Calculated properties

Task: estimate the HISS result for the neutral titanium vacancy (site 1 of 3) in Ti5Al2N3 (space group R-3m, rhombohedral) (simulation box of 40 atoms).
Answer: average DOS within approximately ±0.4 eV of the Fermi level 0.316 states/eV per atom

Task: estimate the PBEsol result for palladium substituting for cobalt in PuCo2Si2 (space group Fmmm, orthorhombic) (1 out of 12).
Answer: average DOS within approximately ±0.4 eV of the Fermi level 1.697 states/eV per atom, total spin moment m_s of the cell 0.000 μ_B and maximum spin magnetic moment on a single atom 4.657 μ_B

Task: estimate the r2SCAN result for silicon substituting for palladium in L12 FePd3 (space group Pm-3m, cubic) (1 out of 24) (remark: doubtful: the average over energy may be far from the value at the Fermi level itself, and can even change the other way).
Answer: average DOS within approximately ±0.4 eV of the Fermi level 0.749 states/eV per atom and spin polarization around the Fermi energy -55.78 %

Q: What does r2SCAN give for Pd5CuIn2 (space group Pbam, orthorhombic)?
A: The average DOS within approximately ±0.4 eV of the Fermi level is 0.349 states/eV per atom.